{"compound": "Ca2PtO4", "space_group": "Cmmm, #65", "system": "at 6 GPa", "method": "HSE06 hybrid DFT", "maximum first-shell Pt–neighbour separation r_max [Å]": 2.040, "relative volume change [%]": -4.990}
{"compound": "Ir2Rh4Al3Sn3", "space_group": "Pmmm, #47", "method": "HSE06 hybrid DFT", "atomic volume [Å³/atom]": 15}
{"compound": "Cs4RbCuO2Se", "space_group": "P4/mmm", "method": "r2SCAN meta-GGA", "atomic volume [Å³/atom]": 35}
{"compound": "NbW5Mo", "space_group": "Fmm2, #42", "system": "+2.25% biaxial strain in the (001) plane", "method": "r2SCAN+SOC", "D(E) averaged from about 0.2 eV below to about 0.2 eV above E_F [states/eV per atom]": 0.403}